DFT-LDA predicts that TiIr₂ (Cmmm) has a formation energy of -0.81 eV per atom.